Simulation summary

formula	symmetry	system	theory	remark	formation energy per atom [eV/atom]
SnSi4C3Ge2	Imm2, No. 44	freestanding sheet, 1L nanosheet	r2SCAN+rVV10	-	0.26
CaRh2Ge2	P4/nmm, No. 129	-	hybrid DFT (HSE06)	doubtful: it includes the strain energy of another functional's geometry	-0.88
Ge4RuP4	P1	-	PET-OMat-S (machine-learned potential)	-	-0.21
In2HfSe3	P21/m	sheet, 1 layer	N12	doubtful: it includes the strain energy of another functional's geometry	-0.67
NbMo3As6	Cm, No. 8	-	DFT-PBEsol	-	-0.37
MnFe2Co3	Cmmm	-	DFT-PBEsol	-	0.07
CoPtNi2Si5	P3m1, No. 156	-	r2SCAN+rVV10	-	-0.36
Ti5Ru6As	Immm, No. 71	-	BEEF-vdW	doubtful: it includes the strain energy of another functional's geometry	-0.67
Au2CuSn3	Cmcm, No. 63	-	r2SCAN+SOC	doubtful: it includes the strain energy of another functional's geometry	-0.07
La4Pt4MgIn	P4/m, No. 83	-	DFT (r2SCAN)	-	-1.13
Hf4NbMoC2N4	P1, No. 1	-	AM05	doubtful: it includes the strain energy of another functional's geometry	-1.33
IrCoGe2	P4/mmm	-	vdW-DF2	doubtful: it includes the strain energy of another functional's geometry	0.40
PbGe4	Imm2	-	PET-OMAD-S (machine-learned potential)	-	0.14
Zr3Ni4Si3Ge	Imm2, No. 44	-	DFT (r2SCAN)	-	-0.89
Ni6AgBi	P4/mmm, No. 123	-	DFT (r2SCAN)	-	0.26
W3CoNiAl3	P-62c	-	DFT (r2SCAN)	-	0.08